Computed values

With DFT (LDA), we obtain for HfMoC2 (R-3m) a computed band gap Eg of 0.00 eV.

Calculations on MgCd2ZnO4 (P3m1) with DFT (PBE) yield a computed band gap Eg of 0.24 eV.

Calculations on indium mononitride (InN) (F-43m) (+3% equibiaxial strain in (111)) with WC yield a lowest Γ-point phonon frequency excluding acoustic modes (imaginary reported as negative) of 416.7 1/cm.

Calculations on magnesium zirconium trioxide (MgZrO3) (R3c) with DFT (PBE) yield a mean atomic volume of 11.8 Å3/atom.

Calculations on SiGe (R-3m) (uniaxially strained by +1% along [11-20]) with DFT (PBE) yield a lowest Γ-point phonon frequency excluding acoustic modes (imaginary reported as negative) of 83.61 1/cm.

Calculations on AlVO4 (I-4m2) with PBE0 yield a computed band gap Eg of 2.30 eV.

Calculations on PtNiSi (Pm) with MACE-MPA-0 (machine-learned potential) yield a bulk modulus K of 184 GPa.

With DFT (PBE), we obtain for TiCo2Ag (P4/mmm) (remark: doubtful: it includes the strain energy of another functional's geometry) a ΔHf of 0.01 eV/atom.

With GW (G0W0@PBE), we obtain for rock-salt PbTe (Fm-3m) a computed lowest direct bandgap of 1.067 eV. Measurements on PbTe (Fm-3m) find a smallest direct gap of 0.32 eV (rocksalt, 300 K, direct).

With DFT (PBE), we obtain for WTi4C5 (R-3m) (uniaxially strained by +3.6% along [0001]) a mean atomic volume of 10.4 Å3/atom.

With DFT (PBEsol), we obtain for TiWO5 (Pm) (+2% equibiaxial strain in (001)) a computed band gap Eg of 1.32 eV.

With WC, we obtain for BaSrCrBiSe6 (F-43m) a total magnetic moment per atom of 0.26 Bohr magnetons per atom.

Calculations on fluorite-type silicon(IV) oxide (Fm-3m) with rigid-ion Morse (force field) yield a relative energy E_rel (reference: C2221 structure) of 1144 meV atom⁻¹.

With DFT (PBEsol), we obtain for antiperovskite Na3OCl a static εr of 15.7.

With DFT (LDA), we obtain for GeSi3 (Pmn2_1) (-1.5% equibiaxial strain in (001)) a lowest Γ-point phonon frequency excluding acoustic modes (imaginary reported as negative) of 96.77 1/cm.

With DFT (PBE), we obtain for FeNiTi2O6 (R3) a ΔHf of -2.15 eV/atom.